Computed values

Q: What does DFT (PBEsol) give for the band of the rock of CH3 bonded to O (6 modes per cell) at the reacting site after the step O-H* + Si(nPr)(OMe)3 → O-Si(OMe)3* + C3H8 on α-cristobalite SiO2(101) slab bearing 4.9 single silanols (≡Si-OH) per square nanometer of surface (cell area 1.6 nm²) (remark: not checked against measurements; the product may have lower forms)?
A: The infrared intensity (per cell, field normal to the surface) is 73 km/mol.